Simulation summary

- amorphous SiO2 network, reaction Si-O + CH3OH → Si-OCH3 + H-O of one molecule with one Si-O bond, site selected for a low-lying product state, Si–O distance 1.62 Å, first shell of 4 O for the attacked Si and 2 Si for the leaving O, Si–O–Si = 143°: r2SCAN+rVV10 (remark: barely checked against measurements; a learned potential made the glass; probably about 0.2 eV too low, to judge by coupled cluster on molecules) TS energy (relative to the isolated molecule and bare glass) 0.59 eV, activation energy relative to the molecule's lowest-energy state next to the bond 1.06 eV
- non-crystalline Si3N4 with 4.3 surface NH2 and 4.3 surface NH per square nanometer, reaction Mo(CO)6 → MoC6O6(NH2)* (in which the surface's Si-N bond parts, with what it took from the surface in brackets) at a full inhibitor layer of pivalic acid (bound by tBuCOOH + NH2* → C5H9O2* + NH3; 3.4 per nm²), less one molecule per cell,, 1.16 nm² surface unit cell: ωB97M-V//r2SCAN+rVV10 (remark: not checked against measurements; its edge-sharing tetrahedra may be unusually reactive; one patch of a glass that a learned potential made; the slab has a lower form) energy of the transition state with respect to the separated reactants 1.90 eV, E_a from the adsorbed state 2.57 eV, TS energy on the inhibited surface relative to that on the uninhibited surface, each at its best site 0.74 eV, final-state energy with products adsorbed, relative to reactants at infinite separation 0.64 eV